Calculated properties

La2V2Ge3 in Cmcm by DFT (r2SCAN) → E_f -0.60 eV atom⁻¹
AlScCa3Sb4 in R3c by DFT (r2SCAN) → E_f -0.99 eV atom⁻¹
Ga2S5 in P21, no spin by r2SCAN+rVV10 → E_f -0.53 eV atom⁻¹
Ca3O12Se3 in P1 by DFT (r2SCAN) → E_f -1.56 eV atom⁻¹; vs experiment: CaSeO4 (phase not stated): formation enthalpy -265.25 kcal/mol (298 K)